Calculated properties

Q: What does DFT (PBEsol) give for FeCo6 [R-3m] (-0.75% biaxial strain in the (0001) plane)?
A: The ε<sub>zz</sub> (z normal to the (0001) plane) is 0.408 %.